Compound, Symmetry, System, Method, Result
CrB, Cmcm, +3% shear strain between [001] and [100], r2SCAN+rVV10, DOS within ~0.2 eV of EF 0.599 states/eV per atom; mean magnitude of the group velocity on the Fermi surface 3.636 10⁵ m/s; ΔE vs. the undeformed cell 6.990 meV atom⁻¹; shear component of the stress tensor 9.133 GPa
ordered Hf0.5Zr0.5IrCoIn, P-4m2, -0.8% biaxial strain in the (001) plane, v2-sregTM, DOS within ~0.2 eV of EF 0.314 states/eV per atom; near-EF spin polarization 88.00 %; highest spin moment of any atom 1.171 Bohr magnetons
Al1 Co3 Rh3 Ta1, Amm2, -, TPSS, DOS within ~0.2 eV of EF 0.872 states/eV per atom
B1 Co3 Sn1, Pm-3m, +0.75% shear strain between [001] and [110], DFT (r2SCAN), DOS within ~0.2 eV of EF 0.681 states/eV per atom; ΔE vs. the undeformed cell 0.139 meV atom⁻¹; shear component of the stress tensor 0.523 GPa
Ac1 Co1 O6 Ru1, P312, -, DFT (r2SCAN), DOS within ~0.2 eV of EF 0.390 states/eV per atom; near-EF spin polarization 99.99 %; highest spin moment of any atom 1.666 Bohr magnetons
Ge1 Ti5, Cmmm, -, vdW-DF3-opt1, DOS within ~0.2 eV of EF 1.118 states/eV per atom
Co2 Fe4 Pd1, I4mm, "+1.6% biaxial strain in the (110) plane, other dimensions held", DFT (r2SCAN), DOS within ~0.2 eV of EF 0.518 states/eV per atom; near-EF spin polarization -51.67 %; highest spin moment of any atom 3.161 Bohr magnetons; ΔE vs. the undeformed cell 7.824 meV atom⁻¹; half-trace of the in-plane stress tensor (compression negative) 6.211 GPa
Ir2 Ni1 Si2, P-3m1, -, DFT-LDA, DOS within ~0.2 eV of EF 0.540 states/eV per atom
Fe1 I1 Y1, P-3m1, -, r2SCAN+D3(BJ), DOS within ~0.2 eV of EF 0.355 states/eV per atom; near-EF spin polarization -63.00 %; highest spin moment of any atom 1.782 Bohr magnetons
Cd1 Li1 Yb1, P-6m2, -, DFT (r2SCAN), DOS within ~0.2 eV of EF 0.682 states/eV per atom
In1 Mg4 Pd1 Pt2, R-3m, on the lattice of Mg4Pt2PdAg, HISS, DOS within ~0.2 eV of EF 0.273 states/eV per atom
CsCl-type ruthenium monoaluminide, -, +0.8% biaxial strain in the (110) plane, PBEsol+SOC, DOS within ~0.2 eV of EF 0.784 states/eV per atom; mean magnitude of the group velocity on the Fermi surface 5.523 10⁵ m/s
hexagonal tricobalt nitride, -, "-1.5% biaxial strain in the (11-20) plane, other dimensions held", vdW-DF2, DOS within ~0.2 eV of EF 1.299 states/eV per atom; near-EF spin polarization -31.83 %; highest spin moment of any atom 0.598 Bohr magnetons
Ge2 Ir1 Ni1 Si2 Zr4, Cm, -, BEEF-vdW, DOS within ~0.2 eV of EF 0.513 states/eV per atom
TaFeIrNi, Pmmm, -, HSE03, DOS within ~0.2 eV of EF 0.326 states/eV per atom; near-EF spin polarization -35.30 %; highest spin moment of any atom 2.777 Bohr magnetons
Co1 Fe1 Pt1, P63/mmc, -, AM05, DOS within ~0.2 eV of EF 0.523 states/eV per atom; near-EF spin polarization -48.88 %; highest spin moment of any atom 2.821 Bohr magnetons